At the HSE06 level, the (10-11) surface of TaPd3 (P63/mmc) (13.2 Å film) (remark: doubtful: it includes the strain energy of another functional's geometry) shows a surface energy per unit area of 2.1 J/m^2.

According to LDA, MoCr (010) (Cmmm) (thickness t = 10.7 Å) (remark: doubtful: it includes the strain energy of another functional's geometry) has a surface energy per unit area of 3.2 J/m^2.

According to r2SCAN, La2AgSi (010) (P2_1/m) (thickness t = 4.4 Å) has a surface energy per unit area of 0.8 J/m^2.

According to BEEF-vdW, Zr4TiIn5 (110) (P4/mmm) (thickness t = 8.7 Å) (remark: doubtful: it includes the strain energy of another functional's geometry) has a surface energy per unit area of 1.2 J/m^2.

At the mBEEF level, Ti2TaSn (110) (P4/mmm) (thickness t = 4.8 Å) (remark: doubtful: it includes the strain energy of another functional's geometry) shows a surface energy per unit area of 1.7 J/m^2.

According to r2SCAN, the (100) surface of Ti5WZn2 (I4/mmm) (9.0 Å film) has a surface energy per unit area of 2.1 J/m^2.

At the HSE06 level, the (010) surface of Sc2Se3 (P21/m) (5.7 Å film) shows a surface energy per unit area of 0.8 J/m^2.

At the r2SCAN+rVV10+SOC level, Y3PSb2 (100) (I4/mmm) (thickness t = 10.5 Å) (remark: doubtful: it includes the strain energy of another functional's geometry) shows a surface energy per unit area of 1.3 J/m^2.

According to PBEsol, the (11-20) surface of SrPtSb (P-6m2) (4.5 Å film) has a surface energy per unit area of 0.8 J/m^2.

At the r2SCAN level, SrPtWO6 (11-20) (P312) (thickness t = 5.2 Å) (remark: doubtful: a missing or small moment may come from starting with too little spin, or none) shows a surface energy per unit area of 0.9 J/m^2.

According to r2SCAN, FeNi5 (110) (P4/mmm) (thickness t = 5.2 Å) has a surface energy per unit area of 2.5 J/m^2.

According to PET-MAD-S 1.6+D3(BJ) (machine-learned potential), a (100) slab of BaS3 (barium trisulfide) (Aea2) (thickness t = 10.3 Å) has a surface energy per unit area of 0.4 J/m^2.